Computed values

CdPd5Au3In3Sn3 (space group P3), middle pair
functional: r2SCAN meta-GGA
minimum distance between the two cadmium atoms: 4.483 angstrom

CdPd7Si4 (space group No. 8), pair arrangement: intermediate
functional: r2SCAN meta-GGA
remark: doubtful: the cells may differ in a second way, such as a distortion that only some of them made, so their differences needn't come from the stated change
minimum distance between the two cadmium atoms: 3.392 angstrom

Na9Cd2Ag16 (space group No. 65), near configuration
functional: DFT (PBEsol)
minimum distance between the two cadmium atoms: 2.880 angstrom